solid Fe(C10H14O2)(CO)3 (C10H14O2 has SMILES CCCC(=O)OC1=CC=CCC1), molecular crystal, space group P21/c, 4 formula units per primitive cell; r2SCAN+rVV10//rev-vdW-DF2 (remark: the same calculation in rev-vdW-DF2 missed its lab check on differences between like compounds; melting and decomposition are ignored); log10 of the vapor pressure in Pa at 25 °C: -2.8; log10 of the vapor pressure in Pa at 50 °C: -1.3; log10 of the vapor pressure in Pa at 100 °C: 1.1; log10 of the vapor pressure in Pa at 150 °C: 3.0; sublimation temperature at 1 Torr vapor pressure: 398 K
solid In(C9H16NO2)3 (C9H16NO2 has SMILES CCOCCN=C(C)C=C(C)[O-]), molecular crystal, space group P21/c, 4 formula units per primitive cell, hypothetical packing copied from the Ga analogue; r2SCAN-D4//rev-vdW-DF2 (remark: the same calculation in rev-vdW-DF2 missed its lab check on differences between like compounds); sublimation energy at 0 K without ZPE: 153.9 kJ mol⁻¹; ΔH_subl at 298 K (est., static energy less 2RT): 149.0 kJ mol⁻¹; change in D4 dispersion energy on sublimation (static, gas minus crystal): 104.5 kJ mol⁻¹
cubic Y2O3 in Ia-3, Ca on Y's site next to Si on Y's site, charge +1, C1 symmetry, local vibrational mode: the highest of 4, mainly a stretch of O-Si; r²SCAN; KE(defect Si)/KE(mode): 0.46; fractional contribution to the kinetic energy of the mode from one oxygen atom located 1.67 Å from the defect silicon: 0.33; fractional contribution to the kinetic energy of the mode from one oxygen atom located 1.68 Å from the defect silicon: 0.12; fractional contribution to the kinetic energy of the mode from one oxygen atom located 1.69 Å from the defect silicon: 0.04; angular deviation from ⟨111⟩ of the motion of the silicon atom in the defect: 14 deg
aqueous cleavage of the Si-N bond of Si(OSi(OH)3)(OH)2-NHSiH3 (a cluster model of nitride with silica on it) by HF with H3PO4, 3 further explicit waters, etchant at 1 mol/L, its parts already together, associative path; ωB97M-V/SMD//B3LYP-D4 (remark: this method missed its lab check); reactant complex (RC) electronic energy relative to infinitely separated reactants: -59.8 kJ mol⁻¹; electronic energy of transition state 1 (silicon–fluorine bond formation) referenced to the infinitely separated reactants: -60.6 kJ mol⁻¹; electronic energy of the intermediate adduct with respect to the isolated reactants: -102.5 kJ mol⁻¹; electronic energy of TS2 (Si-N bond cleavage) relative to the separated reactants: -90.5 kJ mol⁻¹; electronic energy of the product complex relative to the isolated reactants: -145.3 kJ mol⁻¹